quartz (SiO₂) (space group P3₂21), C replacing Si paired with N replacing O (CSi–NO), charge -1, C1 symmetry, atom: the defect's N, with 1 C and 1 Si as neighbours by r2SCAN meta-GGA (remark: the structure may be metastable in r2SCAN) -> bond angle C-N-Si 140 degrees